First-principles data

- ordered InTe0.5S0.5, two-dimensional (2D) nanosheet: DFT-PBEsol electron affinity 3.66 eV